According to r²SCAN, intermetallic ZrNbGa2Al4 [P4mm] has an energy liberated by reaction with solid Al of 0.00 eV per Al atom and a first-stage gravimetric Al uptake capacity of 0.0 %.
According to r²SCAN, intermetallic Mn2FeCoNi2 [P4mm] has an epitaxial strain on MgAl2O4(001) (best simple symmetry-preserving lattice match) of 1.3 %.
According to r2SCAN+rVV10 with HSE06 band edges, rhombohedral Ga2O3(0001) with a hexagonal Co(0001) overlayer (remark: this method failed a lab check: a barrier's change between two metals on one substrate) has a Schottky barrier to the conduction band of 1.68 eV and a Schottky barrier to the valence band of 2.96 eV.
According to r2SCAN+rVV10 with HSE06 band edges, B3 AlSb(110) with a 3C-Ag(111) overlayer (remark: this method failed a lab check: a barrier's change between two metals on one substrate) has a Schottky barrier to the conduction band of 1.03 eV and a Schottky barrier to the valence band of 0.527 eV.
At the G₀W₀@r2SCAN, before the exciton level, InGaTeO6 [P42nm] shows a computed Eg (G0W0, no excitonic correction) of 3.27 eV.
According to r2SCAN+rVV10 with HSE06 band edges, Fm-3m Al(111) on Fm-3m HfO2(111) (remark: this method failed a lab check: a barrier's change between two metals on one substrate) has a Schottky barrier to the conduction band of 1.37 eV and a Schottky barrier to the valence band of 4.06 eV. In experiments on Al on HfO2, the Schottky barrier for electrons is 1.28 eV (film).
At the a dielectric-dependent hybrid with spin–orbit coupling level, the SrxCa1−xHfO3 (x = 0.5)/AgNbO3 heterojunction, strained to Sr0.5Ca0.5HfO3 (001) shows an Ev(first layer) - Ev(second layer) of -1.32 eV, a computed band gap of the first layer of 6.49 eV and a computed band gap of the second layer of 2.21 eV.
At the r2SCAN+rVV10 with HSE06 band edges level, Pnma NiGe(001) on Pmc21 AlGaN2(100) [wurtzite (11-20)] (remark: this method failed a lab check: a barrier's change between two metals on one substrate) shows a Schottky barrier to the conduction band of 2.06 eV and a Schottky barrier to the valence band of 2.32 eV.